DFT results

## BaSrLaBiO$_{6}$ (#2), (010) surface plane, outermost layer O, subsurface O and O, from the bulk band edges
DFT-HSE06 results
CBM depth below vacuum: 3.00 eV